Calculated properties

At the r2SCAN on HSE06 geometries level, carbon on the aluminum site adjacent to fluorine on the oxygen site (C_Al–F_O) in alpha-Al2O3 in R-3c, No. 167 (charge +1, spin 1/2, about C1 symmetry, nucleus: F with 3 Al at 1.85 to 2.11 Å, part of the defect, 2.97 Å from the atom with the most spin) (remark: in a test radical the isotropic part was over 25% off the all-electron value) shows an isotropic part of the fluorine-19 hyperfine coupling of 12.6 MHz and an anisotropic ¹⁹F hyperfine constant b (A∥ = a + 2b) of 2.05 MHz.